Formula & Symmetry & Case & Theory & Remark & Result \\
\hline
Si & - & (Ga$_{\mathrm{Si}}$–In$_{\mathrm{Si}}$) defect complex, charge -1, spin 1/2, about C3v symmetry, nucleus: Ga with 3 Si at 2.36 to 2.37 Å and 1 In at 2.68 Å, part of the defect and with the most spin & HSE & - & Voronoi atomic spin population ρ 0.282 electrons; s-projected spin magnetization within the atom's PAW sphere 0.007 electrons; local p-channel spin population (PAW-sphere projection) 0.214 electrons; d-orbital spin population in the atom's PAW sphere 0.010 electrons \\
bare MgO(100) & - & N atom (bonded to H and 2 C, and to Mg of the surface) of intact adsorbed HNMe2, coverage 0.71 per nm² & r2SCAN on r2SCAN+rVV10 geometries & - & ground-state QTAIM charge of N -1.17 e; QTAIM charge of N in the presence of the core hole, including the hole's charge -1.19 e; change in adsorbate Bader electron population from the ground state to the core-hole state (overestimates electron transfer) 0.10 \\
alpha-Si$_{3}$N$_{4}$ & - & Zn$_{\mathrm{Si}}$, Wyckoff position 6c, coordinated by 4 N at an average distance of 1.73 Å & r2SCAN with HSE06 band edges + a polaron self-interaction correction & a charge may not be stable & E$_{ZPL}$ (electron capture, initial charge -1) 4.17 eV; Franck–Condon relaxation energy on electron trapping by the -1 charge state 0.77 eV; average phonon energy ⟨ħω⟩ for electron trapping at a defect of charge -1 96 meV; lower bound on the Huang–Rhys factor S for electron capture in charge state -1 8.0; classical electron capture barrier ΔE$_{b}$ (initial charge -1) 3.77 eV; luminescence band width at 300 K for capture of an electron by the defect with charge -1 0.65 eV \\
L12 MgAg3 & Pm-3m & r2SCAN structure & r2SCAN + Boltzmann transport with a constant mean free path & not checked against measurements & three-axis-averaged transverse orbital Δρ/ρ(0) at Bℓ = 100 T nm (ℓ the mean free path) 2.5 %; three-axis-averaged transverse orbital Δρ/ρ(0) at Bℓ = 1000 T nm (ℓ the mean free path) 40 %; longitudinal Lorentz-force magnetoresistance Δρ/ρ$_{0}$ (three-axis mean, B × mean free path = 100 T nm) 1.1 %; longitudinal Lorentz-force magnetoresistance Δρ/ρ$_{0}$ (three-axis mean, B × mean free path = 1000 T nm) 14 % \\
wz-GaN with Sc on 50% of all cation sites, added plane by plane to adjacent (0001) layers & - & no applied stress, Ga$_{24}$Sc$_{24}$N$_{48}$ supercell, polarization reversed uniformly by way of the layered hexagonal phase & HSE06 on r2SCAN+rVV10 geometries & - & calculated band gap E$_{g}$ (at the transition state) 2.81 eV \\
Ru & P63/mmc & cleavage on the (11-20) plane, cut between atomic planes 1.35 Å apart & r²SCAN & r2SCAN probably overstates the clean faces' magnetism & rigid decohesion energy at an opening of 0.15 Å 0.198 J/m^2; rigid decohesion energy at an opening of 0.3 Å 0.668 J/m^2; rigid decohesion energy at an opening of 0.45 Å 1.277 J/m^2; rigid decohesion energy at an opening of 0.6 Å 1.943 J/m^2; rigid decohesion energy at an opening of 0.8 Å 2.835 J/m^2; rigid decohesion energy at an opening of 1.05 Å 3.868 J/m^2 \\
monoclinic HfO$_{2}$ & P2$_{1}$/c & Co$_{\mathrm{i}}$, charge +2, spin 1/2, about Ci symmetry, nucleus: O with 1 Co at 1.87 Å and 3 Hf at 2.14 to 2.19 Å, 1.87 Å from the atom with the most spin, mean of 2 alike & r2SCAN on HSE06 geometries & in a test radical the isotropic part was over 25% off the all-electron value & a$_{iso}$(¹⁷O) -1.17 MHz; uniaxial hyperfine constant b of the oxygen-17 nucleus (A∥ = a + 2b) -3.98 MHz \\
an SnS-type monolayer of SnSe & - & at +1% biaxial strain, uniform polarization reversal at fixed lattice & HSE06 on r2SCAN+rVV10 geometries & not checked against measurements; not at this method's own saddle & transition barrier between opposite polarization states 72.22 meV per 4-atom cell \\
calcium-doped Hf$_{0.5}$Zr$_{0.5}$O$_{2}$, monoclinic P21/c polymorph, 3.12% cation-site substitution, 1.56% of O sites vacant as compensation & - & polar-phase (111) in-plane lattice, ε$_{∥}$ = -1%, this phase in its lowest-energy epitaxial orientation, single quasirandom Zr$_{16}$Hf$_{15}$CaO$_{63}$ supercell & r²SCAN & not checked against measurements; the monoclinic phase is strongly distorted & tr(ε^S)/3 (static, relative) 23.7; ε$_{zz}$(0) at fixed strain, z along the film normal, long axis ≈55° and twofold axis ≈55° from z, z within its acute angle 21.6; average high-frequency dielectric constant ε$_{∞}$ 4.64; lowest eigenvalue of the clamped static dielectric tensor 16.3; intermediate principal component of the static permittivity tensor (clamped) 22.8; greatest principal value of the static relative permittivity tensor at zero strain change 32.1 \\
bare W(110) slab & - & reaction [C2H5O]* + Hf(NMe2)4 → NMe2* + [C2H5O]Hf(NMe2)3 (Hf(NMe2)4 = tetrakis(dimethylamido)hafnium) at a full inhibitor layer of ethanol (bound by EtOH → C2H5O* + ½ H2; 6.7 per nm²), 1.48 nm² supercell & r2SCAN+rVV10 & not checked against measurements; an inhibitor lifts off the surface, over an unknown barrier; an unconfirmed saddle & transition-state energy relative to the separated reactants 1.70 eV; activation barrier from the adsorbed state 2.44 eV \\
wurtzite ZnO & P63mc & vacancy of Zn, in its lowest form at each charge & HSE & not checked against measurements & defect relaxation volume in charge state -2 at E$_{F}$ = E$_{VBM}$ 2.2 Å3; relaxation volume in charge state -2 with the Fermi level at the conduction band minimum -3.0 Å3; ∂E^f/∂ε$_{biax}$, (001) plane, tensile ε > 0, q = -2, E$_{F}$ = VBM -24 meV/%; formation energy change per unit tensile strain under [100] uniaxial stress, q = -2, E$_{F}$ at the valence band maximum -7 meV/% \\
bixbyite In$_{2}$O$_{3}$ & - & Fe$_{\mathrm{In}}$, charge +2, spin 3/2, on the In site with 6 O at a mean 2.18 Å, about S6 symmetry, nucleus: Fe with 6 O at 1.91 Å, part of the defect and with the most spin & HSE & - & Voronoi atomic spin population ρ 3.246 electrons; s-projected spin magnetization within the atom's PAW sphere 0.021 electrons; local p-channel spin population (PAW-sphere projection) 0.037 electrons; d-orbital spin population in the atom's PAW sphere 3.168 electrons \\
Cu_i in a-SiCN:H ([H] = 39 at.%) & - & total cell charge 0, mean over cells of the lowest-energy site & HSE06 on r2SCAN geometries & not checked against measurements; the glass is a bond-switching model & E$_{sol}$ (ref. free Cu atom) -1.12 eV \\
amorphous SiO$_{2}$ with 4.1×10¹⁴ OH/cm² & - & reaction O-H* + RuO4 → O-RuO3(OH)*, 1.45 nm² supercell & optB88-vdW//r2SCAN+rVV10 & not checked against measurements; one patch of a glass that a learned potential made; the slab has a lower form & ΔE$_{rxn}$ (separated reactants → adsorbed products) 0.41 eV \\
the gas-phase dissociative ionization e⁻ + CHBr → CBr + H⁺ + 2 e⁻ & - & - & ωB97M-V//ωB97X-D3(BJ) & a ground state's spin is unsure & thermochemical reaction threshold ΔE(0 K) 16.90 eV \\
C49-TiSi$_{2}$(021) slab (bulk axes a < c < b) with a layer of I adatoms on its Si-terminated surface & - & surface cell area 1.36 nm² & optB88-vdW//rev-vdW-DF2 & not checked against measurements & adsorbate formation energy averaged over the layer, 0.7 nm⁻², with the chemical potential set by I2(g) -1.67 eV; adsorbate formation energy averaged over the layer, 1.5 nm⁻², with the chemical potential set by I2(g) -1.66 eV; adsorbate formation energy averaged over the layer, 2.2 nm⁻², with the chemical potential set by I2(g) -1.63 eV; adsorbate formation energy averaged over the layer, 2.9 nm⁻², with the chemical potential set by I2(g) -1.56 eV; adsorbate formation energy averaged over the layer, 3.7 nm⁻², with the chemical potential set by I2(g) -1.53 eV; adsorbate formation energy averaged over the layer, 5.9 nm⁻², with the chemical potential set by I2(g) -1.46 eV \\
H-covered Si(001)-2×1, with its top layer of Ge & - & reaction H* + H* → H2(g) (recombinative desorption) at the two atoms of one dimer (Ge-H and Ge-H), 2.36 nm² surface cell & ωB97M-V//r2SCAN+rVV10 & not checked against measurements & reaction energy with products at infinite separation 1.68 eV; E$_{rxn}$, adsorbed final state, no desorption 1.57 eV; energy needed to release the adsorbed product into the gas phase 0.11 eV \\
HfF4(100) & - & reaction Hf(CH3)2* + F* + Al(CH3)3(g) → Hf(CH3)3* + AlF(CH3)2(g) at a top Hf atom (originally bonded to 6 F), 1.52 nm² cell & RPBE//r2SCAN+rVV10 & not checked against measurements & reaction energy of ligand uptake 1.29 eV \\
wurtzite-phase ZnO(0001) layer between two platinum (111) contacts held at the same potential & - & 8-cation-layer monodomain film, abrupt interfaces, face-centered cubic platinum strained to match, polarization pointing from the first layer to the last & r2SCAN+rVV10 & not checked against measurements & cation ⟨q$_{Bader}$⟩ in cation layer 1 1.26 e; cation ⟨q$_{Bader}$⟩ in cation layer 2 1.26 e; cation ⟨q$_{Bader}$⟩ in cation layer 3 1.27 e; cation ⟨q$_{Bader}$⟩ in cation layer 4 1.27 e; cation ⟨q$_{Bader}$⟩ in cation layer 5 1.27 e; cation ⟨q$_{Bader}$⟩ in cation layer 6 1.27 e \\
Cl substituting for Al at the metastable form of the coincidence interface of Al-terminated θ-CuAl2(001) with Ta-terminated WC-type TaN(0001) & - & 1.08 nm² of interface per solute atom, surface cell ratio 3:15, relative rotation 15°, residual TaN strain 0.1% / -3.7% & RPBE & the same calculation in r2SCAN missed its lab check; an idealized interface, with no sites tried inside the TaN; the clean interface may be only metastable; the fracture surfaces are metastable; the conductor would break within itself first & Rice-Wang embrittlement energy per solute atom, signed negative for embrittlers and positive for cohesion enhancers, solute ending up on the CuAl$_{2}$ fracture surface -3.21 eV \\
gas-phase dissociation FeCpMe(CO)⁺ → FeMe(CO)⁺ + Cp & - & - & ωB97M-V//ωB97X-D3(BJ) & not checked against measurements; a ground state's spin is unsure & reaction energy for dissociation at 0 K 3.07 eV \\
amorphous Ga-Zn oxide (Ga:Zn = 1:5) & - & Zn atom (bonded to 4 O at 1.93 to 2.08 Å), defect-free, quenched sample 2 & r²SCAN & such values missed their lab check; a learned potential made the glass & ⁶⁷Zn C_Q 18.5 MHz; η$_{Q}$ 0.43 \\
the reaction SiHCl2* → SiHCl* + Cl* on Si-terminated TaSi2(10-12) & - & - & RPBE//rev-vdW-DF2 & not checked against measurements & ΔE$_{rxn}$ (species adsorbed separately) -0.41 eV \\
dissociation of aqueous [CoF$_{3}$(H$_{2}$O)$_{3}$] into H⁺ and [CoF$_{3}$(OH)(H$_{2}$O)$_{2}$]⁻ & - & - & PBE0-D3(BJ)/SMD//B3LYP-D4 with 12 explicit outer waters & the same calculation in ωB97M-V/SMD missed its lab check; the method's mean absolute error on like measurements is 2.2 log units; a species may have a lower form; a structure keeps a stray imaginary mode & acidity constant pK_a at 25 °C 8.1 \\
amorphous Al2O3 with 7.2 OH per nm² & - & reaction O-H* + Hf(NMe2)4 → O-Hf(NMe2)3* + HNMe2 (Hf(NMe2)4 = tetrakis(dimethylamido)hafnium) at a full inhibitor layer of acetic acid (bound by AcOH + OH* → C2H3O2* + H2O; 5.4 per nm²), 1.11 nm² cell & r2SCAN+rVV10 & one patch of a glass that a learned potential made; the reference layer relaxed to a lower form; the slab has a lower form & atoms-in-molecules (AIM) charge of the reacting O atom at the transition state -1.54 e; atoms-in-molecules (AIM) charge of the reacting H atom at the transition state 0.55 e; atoms-in-molecules (AIM) charge of the reacting Hf atom at the transition state 2.49 e; atoms-in-molecules (AIM) charge of the reacting N atom at the transition state -1.21 e \\
dissociative electron attachment to gas-phase WHCl$_{5}$ yielding WCl$_{5}$⁻ + H & - & - & r2SCAN-D4//ωB97X-D3(BJ) & not checked against measurements & thermochemical reaction threshold ΔE(0 K) -1.68 eV \\
non-crystalline InGaZnO$_{4}$ & - & Ga atom (bonded to 4 O; 3.01 Å from the defect) at an O vacancy (charge 0; the missing O was bonded to 2 In and 2 Zn; nearest metals In at 1.7 Å, Zn at 1.8 Å, In at 2.4 Å, Ga at 3.0 Å and Zn at 3.5 Å) & HSE06 on r2SCAN geometries & such values missed their lab check; a learned potential made the glass; includes a lasting rearrangement of the glass; the sign means little, as η is near 1 & ⁷¹Ga quadrupolar coupling constant C_Q 7.7 MHz \\
cubic NiAl & Pm$\bar{3}$m & Cl at a vacancy trap on the Al sublattice & r2SCAN+rVV10 on rescaled r2SCAN geometries & not checked against measurements; the small cell strains the interstitial, raising its energy; the lone vacancy reconstructs, with one Ni atom moved from its own site to a site of Al & log₁₀(N$_{vac}$/N$_{host}$) for a trapped Cl fraction of 0.5 at T = 100 °C -54.9; log₁₀(N$_{vac}$/N$_{host}$) for a trapped Cl fraction of 0.5 at T = 400 °C -30.5; log₁₀(N$_{vac}$/N$_{host}$) for a trapped Cl fraction of 0.5 at T = 800 °C -19.3 \\
hexagonal YNi$_{4}$B & P6/mmm & at the r2SCAN equilibrium geometry & r2SCAN with spin–orbit coupling + Boltzmann transport with a constant mean free path & not checked against measurements & three-axis-averaged transverse orbital Δρ/ρ(0) at Bℓ = 100 T nm (ℓ the mean free path) 2.7 %; three-axis-averaged transverse orbital Δρ/ρ(0) at Bℓ = 1000 T nm (ℓ the mean free path) 55 %; longitudinal Lorentz-force magnetoresistance Δρ/ρ$_{0}$ (three-axis mean, B × mean free path = 100 T nm) 1.4 %; longitudinal Lorentz-force magnetoresistance Δρ/ρ$_{0}$ (three-axis mean, B × mean free path = 1000 T nm) 27 % \\
Ir(111), with a quarter layer of O in fcc hollows (2×2) & - & C atom (bonded to 3 H and N; C-N 1.46 Å; one of 2 alike) of intact adsorbed SiMe2(NMe2)2, coverage 0.98 per nm² & PBEsol ΔSCF on r2SCAN+rVV10 geometries & its lab check passed, but had no case like this & BE(C 1s) relative to the Fermi edge with single-line experimental calibration 285.42 eV \\
the aqueous conversion of [TiO(HPO4)(H2O)4] (distorted octahedral, singlet, ligand bound by 1 phosphoryl O, protonated at phosphoryl O) to [Ti(H2PO4)(OH)3(H2O)2] (octahedral, singlet, ligand bound by 1 phosphoryl O, protonated at phosphoryl O ×2) & - & balanced by liquid water; ligand, in any protonation state: phosphate & ωB97M-V/SMD//B3LYP-D4 with no outer waters & not checked against measurements & ΔG°(25 °C) -3.3 kJ/mol \\
cubic CoSi & P2$_{1}$3 & unsupported nanowire of diameter 1.08 nm with its axis along [100], made, 38-atom Co$_{19}$Si$_{19}$ repeat unit & r²SCAN & magnetic here, unlike the bulk, perhaps spuriously & average bond length change upon relaxation from the ideal cut -0.7 %; max. NW cross-sectional width (nucleus to nucleus) 10.2 Å \\